Calculated properties

PbB2S4 (I422) by MACE-MPA-0 (machine-learned potential) => c44 24.19 GPa, Poisson's ratio (Voigt–Reuss–Hill average) 0.262, polycrystalline longitudinal sound velocity 4.321 km/s, S-wave velocity of the polycrystalline material 2.452 km/s, Debye temperature ΘD from the average sound velocity 301.1 K
V3W3Sb2 (R32) by GGA-PBEsol => cell volume per atom 15.4 Å³/atom
PtAl (P6_3/mmc) by LAK => cell volume per atom 16.9 Å³/atom
TaCrW2C3 (R3m), at 6 GPa by PET-MAD-S 1.6 (machine-learned potential) => cell volume per atom 10.7 Å³/atom